Calculated properties

monoclinic BaCu6O4 (P2_1/c) (temperature: 300) was studied in Boltzmann equation in r²SCAN+U, where its average lattice thermal conductivity at 300 K (r2SCAN+U) equals 0.65 W/m-K, its lattice thermal conductivity along the least conductive direction at 300 K (BTE, r2SCAN+U) equals 0.57 W/m-K, its κ_lat anisotropy ratio (max/min) at 300 K from BTE calculations using r2SCAN with a Hubbard U correction equals 1.24, its mean fractional linewidth ⟨Γ/ω⟩ at T = 300 K from the r2SCAN+U phonon Boltzmann equation equals 6.07 % and its relative contribution of phonon coherences to the lattice thermal conductivity at 300 K (BTE, r2SCAN+U) equals 55.81 %.
AlCl3 (R-3c) was studied in DFT-r2SCAN, where its CB to CB+1 separation ΔE at the CBM k-point equals 2.99 eV, its minimum energy spacing between the highest and second-highest valence bands near the band edge equals 0.02 eV, its hole effective mass in the lightest direction equals 0.56 mₑ, its effective hole mass mh* along the direction of largest mass equals 3.62 mₑ, its splitting between the spin-up and spin-down valence band maxima equals 0.00 eV and its VB1–VB2 splitting at the VBM equals 0.18 eV.
the cubic dicobalt phosphide(110) surface (Fm-3m) (nonmagnetic calculation) was studied in DFT-PBEsol, where its electron work function equals 4.82 eV.
rhombohedral Pb4SnTe4Se (R3m) (temperature: 300) was studied in Boltzmann equation in PET-MAD, on a structure that the potential relaxed and DFT didn't, where its average phonon linewidth-to-frequency ratio at 300 K from the Boltzmann transport equation with a machine-learned interatomic potential equals 34.43 %.
Within Boltzmann equation in r²SCAN+U, with K's mass set to 12, orthorhombic potassium cuprate(III) (Cmcm) (temperature: 300, mass of: K, mass: 12.0) is found to have an average lattice thermal conductivity at 300 K (BTE, r2SCAN+U) with the atomic mass of one element changed of 8.02 W/m-K, a maximum directional κ_lat at T = 300 K from the phonon BTE with r²SCAN+U force constants and an artificial mass for one element of 17.29 W/m-K, a lattice thermal conductivity along the least conductive direction at 300 K (BTE, r2SCAN+U, atomic mass of one element modified) of 2.65 W/m-K, a ratio of highest to lowest directional lattice thermal conductivity at 300 K from the Boltzmann transport equation with r2SCAN+U and a modified atomic mass for one element of 6.52, an average isotopically pure lattice thermal conductivity at 300 K (BTE, r2SCAN+U, atomic mass of one element modified) of 8.07 W/m-K and a mean relative phonon linewidth at 300 K (BTE, r2SCAN+U, one element's mass changed) of 2.77 %.
Within DFT-HSE06, half-Heusler LiAlGe is found to have a theoretical minimum direct band gap of 2.15 eV.
Within DFT-r2SCAN, tetragonal Zn2SnSiP4 (I-4) (temperature: 300) is found to have a lattice contribution to the thermal conductivity at 300 K, maximized over direction (Boltzmann equation, r2SCAN functional) of 28.40 W/m-K, an isotopically pure average lattice thermal conductivity at 300 K (r2SCAN, BTE) of 28.77 W/m-K, a 4-phonon to total scattering rate ratio for heat-carrying modes (phonon BTE, r2SCAN, 300 K) of 8.1 %, a phonon mean-free-path at a normalised accumulated thermal conductivity of 0.5 at 300 K (Peierls–Boltzmann equation, r²SCAN) of 513.3 nm, a lattice thermal conductivity along the a axis at 300 K from the Boltzmann transport equation with r2SCAN of 28.40 W/m-K and a lattice thermal cond. κ_latt ∥ b (T = 300 K, r2SCAN, Boltzmann eq.) of 28.40 W/m-K.
monoclinic HgBe4I10 (C2/m) was studied in a fit to the RPA's screening (on r²SCAN's bands), where its inverse screening length μ equals 1.12 Å⁻¹.
Within DFT-r2SCAN, Sc3S4 (Pm-3m) (spin-orbit: if heavy) is found to have an electrical resistivity due to phonon scattering at 300 K in the direction of highest conductivity (r²SCAN plus any spin-orbit coupling correction) of 22.62 micro-ohm cm, a ρ_max/ρ_min over directions (r2SCAN, SOC-corrected where applicable) of 1.00, a ρph(77 K) from Ziman's formula (r2SCAN, with any SOC correction) of 1.82 micro-ohm cm, a r2SCAN phonon-limited temperature coefficient of resistivity α at 300 K with any correction for spin-orbit coupling of 0.405 % per K, a Drude relaxation time at 300 K (r2SCAN, with any spin-orbit correction) of 15.0 fs and a r2SCAN plasma frequency of 3.80 eV.
monoclinic ZnSnSbP (Cc) was studied in DFT-HSE06, where its theoretical VBM–CBM gap equals 0.93 eV.
the tetragonal BeGeB2N4(213) surface (I-42m) was studied in DFT-r2SCAN (remark: may be polar), where its γ_surf equals 2.66 J m-2.
Within r²SCAN+rVV10 with the gap of HSE06, with independent particles, hexagonal W7Se6S8 (P-62c) is found to have a maximum refractive index over all polarization directions at a wavelength of 1550 nm of 3.52.
Within r²SCAN+U, triclinic La4Ni2ZrTiO12 (P-1) is found to have a maximum magnetic moment on an individual atom of 1.66 μ_B, a μ0M of 0.00 T and an energy gain of the FM state over the most stable alternative spin configuration of -65 meV per magnetic atom.
tetragonal MgTi3O (P4/mmm) was studied in DFT-r2SCAN, where its maximum magnetic moment on an individual atom equals 0.60 μ_B, its μ0M equals 0.00 T, its unsigned degree of spin polarisation at EF equals 0.00 % and its energy gain of the FM state over the most stable alternative spin configuration equals -6 meV per magnetic atom.
orthorhombic iodine monobromide (Cmcm) (nonmagnetic calculation) was studied in HSE06+D3, where its V/N equals 35.7 Å3/atom.
trigonal Ga2Al5 (P-3m1) was studied in DFT-r2SCAN, where its E_form equals 0.03 eV/atom.
Within DFT-r2SCAN, monoclinic rubidium niobate (Cc) is found to have a theoretical density of 4.85 g/cm³, a signed distance to the hull of all other phases (positive above) of 39 meV/atom and a cohesive energy (E_coh) of 5.83 eV/atom.
Within DFT-r2SCAN, cubic HfTa3Nb4 (Im-3m) is found to have a shear modulus of 45 GPa and a modulus of elasticity of 124 GPa.
Within isotropic Eliashberg theory in r²SCAN, ScGeTe (P4/nmm) is found to have a superconducting critical temperature Tc from the isotropic Eliashberg equations of 4.2 K.
trigonal Ni11O12 (P-3m1) was studied in r²SCAN+U, where its theoretical density equals 6.44 g/cm³, its signed distance to the hull of all other phases (positive above) equals 45 meV/atom and its density of states at the Fermi level equals 0.08 per eV per atom.
Ag2Au2SiSe4 (I222) was studied in DFT-HSE06, where its theoretical minimum direct band gap equals 1.88 eV.
ScIrTe (F-43m) was studied in DFT-r2SCAN, where its V/N equals 20.8 Å3/atom.
the trigonal BaSrCu2As2(0001) surface (P-3m1) was studied in DFT-r2SCAN, where its electron work function equals 1.73 eV.
Cr5Si3 (I4/mcm) was studied in DFT-r2SCAN, where its bulk modulus equals 139 GPa.
Within r²SCAN+rVV10, PbTe2 (I4/mcm) is found to have a theoretical density of 7.75 g/cm³, a signed distance to the hull of all other phases (positive above) of 50 meV/atom, a cohesive energy (E_coh) of 2.98 eV/atom and a density of states at the Fermi level of 0.05 per eV per atom.
Within DFT-HSE06, orthorhombic beryllium silicon nitride (Pna2_1) is found to have a total magnetic moment per atom of 0.00 μ_B/atom.
tetragonal ScTiSbO6 (P4_2nm) was studied in DFT-HSE06, where its E_form equals -2.66 eV/atom.
Within DFT-HSE06, orthorhombic NdGdO3 (Pna2_1) (remark: 4f levels left out) is found to have a theoretical VBM–CBM gap of 5.67 eV.
Within a learned potential, harmonic, on a structure that the potential relaxed and DFT didn't, tetragonal Ni11BeGe4 (I4_1/amd) (element: Be) is found to have a frequency of the softest zone-centre optic mode with a machine-learning interatomic potential (negative when imaginary) of 88 1/cm, a highest Γ-point phonon frequency without LO-TO splitting (machine-learning potential) of 385 1/cm, a lowest cell-doubling zone-boundary phonon frequency (MLIP, imaginary modes shown as negative) of 71 1/cm, a most negative phonon frequency (MLIP, 0 if no imaginary modes) of 0 1/cm, a maximum phonon frequency (machine-learning potential) of 385 1/cm and a first moment of the normalised phonon DOS from a machine-learned potential of 205 1/cm.
Ag2Zn2ThSiO4(AsO4)2 (I41/acd) was studied in DFT-r2SCAN, where its total magnetic moment per atom equals 0.00 μ_B/atom.
Within ensemble Monte Carlo (on r²SCAN's valleys corrected by HSE06), monoclinic Cd5P2I4 (Cm) (bands: hse06, direction: fastest, kelvin: 300, field: 100, length: 50) is found to have an electron peak velocity v_peak of 1.18 10⁷ cm/s, an E-field to attain 90% of max. electron velocity of 30 kV/cm, a field Ep at the maximum of the electron velocity-field characteristic of 38 kV/cm, a drop in electron drift velocity from its peak to its value at twice the peak field of 33 %, an electron drift velocity at 100 kV/cm of 0.65 10⁷ cm/s and an average energy per electron in an electric field of 100 kV/cm of 0.803 eV.
Within DFT-HSE06, orthorhombic BiScS3 (Pnma) is found to have a theoretical minimum direct band gap of 2.69 eV.